First-principles data

Calculations on a neutral missing Ga atom (site 4 of 4) in Ga₅Ti₃ [Pmmm, No. 47] (Ga-rich case, periodic cell with 32 atoms) with PET-OMAD-S (machine-learned potential) yield a formation energy E_f of 1.81 eV.